Calculated properties

## substrate-free MoS<sub>2</sub> monolayer with sulfur vacancies on 1/16 of its top-face S sites and adsorbed Cl<sub>2</sub>, intact molecule, surface coverage 0.72 nm^-2
HSE06-D3//r²SCAN+rVV10 results
remark: not checked against measurements; at best metastable, as a reacted form is lower in r2SCAN+rVV10
binding energy to the surface (negative if bound): -0.30 eV

## AlBr<sub>3</sub> on the bare copper (111) surface, intact molecule, surface coverage 1.14 nm^-2
vdW-DF2 results
remark: the same calculation in r2SCAN+rVV10 missed its lab check; counts from the monomer, though the vapour can be largely dimers
binding energy to the surface (negative if bound): -0.91 eV

## H2S adsorbed on a free monolayer of WSe2, coverage 0.66 per nm², intact
RPA@PBEsol//r²SCAN+rVV10 results
remark: not checked against measurements
binding energy to the surface (negative if bound): -0.12 eV

## C<sub>2</sub>H<sub>4</sub> adsorbed on silanol-terminated α-quartz SiO<sub>2</sub>(0001), 9.7 geminal Si–OH nm⁻², intact molecule, surface coverage 0.70 nm^-2
r²SCAN+rVV10 results
remark: this method missed its lab check
binding energy to the surface (negative if bound): -0.25 eV

## TiCl<sub>4</sub> adsorbate on a clean GaAs(110) substrate, intact molecule, surface coverage 0.74 nm^-2
rev-vdW-DF2//r²SCAN+rVV10 results
remark: the same calculation in r2SCAN+rVV10 missed its lab check
binding energy to the surface (negative if bound): -0.71 eV

## C<sub>2</sub>H<sub>4</sub> on hydroxyl-covered rutile SnO<sub>2</sub> (110) with μ1-OH and bridging OH densities of 4.7 and 4.7 nm⁻², respectively, intact molecule, surface coverage 0.78 nm^-2
RPBE-D3//r²SCAN+rVV10 results
remark: not checked against measurements; depends on the slab's thickness
binding energy to the surface (negative if bound): -0.28 eV

## RuCp2 adsorbed on a free monolayer of WS2, intact molecule, surface coverage 0.72 nm^-2
rev-vdW-DF2//r²SCAN+rVV10 results
remark: not checked against measurements
binding energy to the surface (negative if bound): -0.43 eV

## ZrCp(NMe2)3 adsorbed on fluorinated monoclinic HfO2(001), with 7.6 bridging F per nm², intact molecule, surface coverage 0.95 nm^-2
r²SCAN+rVV10 results
remark: not checked against measurements; one of several forms of this termination; the surface is metastable, as it has a lower form
binding energy to the surface (negative if bound): -2.54 eV